DFT results

r2SCAN+rVV10 predicts that HBr/In₀.₅Ga₀.₅As(110), clean surface (coverage 0.69 × 10¹⁴ cm⁻², molecular state) (remark: the alloy is an ordered stand-in; at best metastable, as a reacted form is lower in r2SCAN+rVV10) has a shortest bond from adsorbate Br to surface In of 3.08 Å and a largest change in Br-H bond length on adsorption of 0.011 Å.